Calculated properties

CdZn5S6 [Cm, no. 8], neutral V(S) (site 2 of 6), calculated in a cell of 24 atoms by AK13 → theoretical maximum bandgap in the neighbourhood of the Fermi energy 2.502 eV, theoretical ε(lowest unoccupied) − ε(highest occupied) 2.502 eV
ordered Hf0.5Ti0.5C [R3m, no. 160] by r2SCAN → formation energy from the elements -1.05 eV per atom
Y3RhSi3 [P-1, no. 2], neutral V(Si) (next to 3 Rh, 1 Si and 5 Y), calculated in a cell of 28 atoms by BEEF-vdW → mean density of states in a window of roughly ±0.4 eV centred on EF 0.615 states/eV per atom
HfGeO4 (hafnium germanate) [P4/nbm, no. 125], Ti(Hf), 1 out of 8 by r2SCAN → a-axis length 5.083 angstrom, unit cell dimension c 4.679 angstrom, doped-site bond distance d_avg, averaged over the 8 nearest neighbours 2.130 angstrom, change in average atomic volume -1.117 %
CdAlBiTe [R3m, no. 160], P(Te), 1 out of 7 by r2SCAN → a-axis length 4.502 angstrom, unit cell dimension c 22.42 angstrom, doped-site bond distance d_avg, averaged over the 4 nearest neighbours 2.464 angstrom, change in average atomic volume -2.318 %
Ti2VSi3 [Amm2, no. 38] by TASK → mean density of states in a window of roughly ±0.2 eV centred on EF 0.495 states/eV per atom
BaZrNb2O8 [P-3m1] by HSE06 → theoretical Eg 5.62 eV
ordered Mo2.5W0.5Si [P-4m2, no. 115] by MS2 → formation energy from the elements -0.21 eV per atom
V4Ni2Pd [Cmmm, no. 65] by HSE06 → theoretical Eg 0.00 eV
(001) YWN3 surface [C2/c, no. 15], slab thickness = 8.7 Å by HSE06 → theoretical minimum direct band gap 2.570 eV
Co4B6O13 [I-43m], neutral Cu interstitial, 46-atom cell by PBEsol+SOC (remark: not the ground state) → total spin magnetic moment of the cell 22.97 Bohr magnetons, largest local magnetic moment (spin contribution) 2.552 Bohr magnetons, maximum absolute local orbital moment 0.199 Bohr magnetons
InGaO3 II, S(O) (4-fold site), 1 out of 18 by DD-r2SCANH → theoretical maximum bandgap in the neighbourhood of the Fermi energy 3.746 eV, theoretical ε(lowest unoccupied) − ε(highest occupied) 3.746 eV [measured: undoped InGaO3 (β-Ga2O3 type, C2/m): band gap = 3.3 eV (approximate)]
RbH2SeI [Pmma], K substituting for Rb, 1 in 8 by LDA (remark: doubtful: it includes the strain energy of another functional's geometry) → energy of substitution 0.10 eV
MoPO4F [C2/c, no. 15] by PBEsol → formation energy from the elements -2.14 eV per atom
HfO2 (hafnium oxide) [P4_2/nmc, no. 137], Er(Hf), 1 out of 8 by r2SCAN → total spin magnetic moment of the cell 4 Bohr magnetons, largest local magnetic moment (spin contribution) 3.252 Bohr magnetons
CdZn5Se4S2 [P31m, no. 157] by PBEsol → mass per unit volume 5.115 g/cm^3, nearest-neighbor distance averaged over all atoms 2.392 angstrom, a-axis length 6.873 angstrom, unit cell dimension c 6.501 angstrom, average distance d_avg from S to the 4 nearest atoms 2.354 angstrom